According to TASK, Cl_{Br} (5-fold site) in FeNa2Br4 (No. 65) (25% Cl) has a total spin moment ms of the cell of 4 Bohr magnetons and a maximum site-projected spin moment of 3.695 Bohr magnetons. At the r2SCAN meta-GGA level, Cr2CoSe4 (No. 12) shows a separation of the closest pair of atoms of 2.479 Å. At the HSE06 hybrid DFT level, a two-dimensional (2D) nanosheet of Sc2Sb2STe5 shows a theoretical Eg of 1.37 eV. According to DFT (PBEsol), V_{Si}⁰ (4-fold site) in Au4MgBa2Si3 (No. 115) (40-atom cell) has a density of states within about 0.4 eV of the Fermi energy of 0.457 states/eV per atom. At the HSE06 hybrid DFT level, Ca2CdAsBi(010) (No. 36) (8.1 Å film) shows a conduction band minimum below the vacuum level of 2.21 eV. At the r2SCAN+SOC level, the (110) surface of Y2CuGa (P4/mmm) (7.3 Å film) shows a WF of 3.46 eV. According to HSE03, a (010) film of Sc3Sb2Te (about 12 Å thick ({110} on the underlying cubic axes)) has a density of states within about 0.2 eV of the Fermi energy of 0.534 states/eV per atom. According to AM05, Bi4Sn2In5 (No. 10) has a density of states within about 0.4 eV of the Fermi energy of 0.501 states/eV per atom. At the GFN1-xTB (tight binding) level, MgTi4O8 (I-4m2) shows a density of states within about 0.4 eV of the Fermi energy of 0.829 states/eV per atom. According to r2SCAN meta-GGA, NiS2(100) (No. 58) (13.6 Å film) has a density of states within about 0.2 eV of the Fermi energy of 0.774 states/eV per atom. According to DFT (PBEsol), Ni substituting for Cu (next to 6 Co and 6 Cu) in Co2Ag3Cu3 (R-3m) (8.33% Ni) has a unit cell dimension a of 2.664 Å, a unit-cell parameter c of 51.70 Å, an average distance from the dopant site to its 12 nearest neighbors of 2.553 Å and a ΔV/V (per-atom volumes) of -0.296 %. According to BLYP, H_{i}⁰ in α-NbO2 (48-atom cell, O-rich) (remark: doubtful: it includes the strain energy of another functional's geometry) has an E_form of 1.19 eV.